DFT results

r2SCAN on HSE06 geometries run on α-quartz silicon(IV) oxide, Ir_{i}, charge +1, spin 1, about C2 symmetry, nucleus: Ir with 2 O at 2.08 Å, part of the defect and with the most spin (remark: transition-metal guests' couplings missed their lab check; the orbital term is left out, and may be large; the isotropic part lacks core polarization; in a test radical the isotropic part was over 25% off the all-electron value) finished: axial ¹⁹³Ir hyperfine coupling b (A∥ = a + 2b) = 3.03 MHz
r2SCAN meta-GGA run on zinc-blende Si0.5Ge0.5 (space group F-43m, no. 216), H_{i}, an ordered alloy, net spin 1 μB at charge 0 and 0 μB at charge -1 (remark: one charge is never the lowest (negative U); depends on the cell's size; such energies were too low in their lab check) finished: vertical emission energy if radiative (electron capture at charge 0) = 0.65 eV, vertical photoionization energy (hole release from charge 0) = 0.13 eV
DFT (PBEsol) run on rutile-phase TiO2 containing 1 V in place of Ti and 1 N in place of O per 8 formula units, lowest arrangement found, stress-free, space group Cm, the ideal rutile cell's axes a ≤ b (remark: the same calculation in r2SCAN+rVV10 missed its lab check; the cell is polar, so this may be a frozen ferroelectric's response; undoped rutile TiO2 comes out much too soft) finished: soft-mode frequency along a = 67 cm-1, soft-mode frequency along b = 67 cm-1, soft-mode frequency along c = 80 cm-1, soft-mode share of the ionic permittivity along a = 0.17, soft-mode share of the ionic permittivity along b = 0.17, soft-mode share of the ionic permittivity along c = 0.30
PBE0-D3(BJ) run on gaseous Ti(NMe2)3(NSi2H6), NSi2H6: disilylamido finished: shortest Ti-N distance (centre to ligand) = 1.885 Å, longest Ti-N distance (centre to ligand) = 1.939 Å, intrinsic atomic orbital charge on the central Ti = 1.34 e, Bader charge on the central Ti = 2.12 e